Computed values

| Compound | Space group | Case | Functional | Result |
|---|---|---|---|---|
| Ta2TiVC4 | C2/m | (010) surface, 7.7 Å film | PBEsol | mean distance to the nearest neighbour 2.068 Å; distance between the film's outermost nuclei 6.190 Å; shortest distance between two atoms 1.945 Å |
| scheelite-type YVO₄ (001) | - | 5.7 Å film | revPBE | ionization potential 7.06 eV |